Simulation summary

BaSr2Ag3O6 (C2/m) was studied in HSE06, where its V/N equals 15.5 Å^3/atom.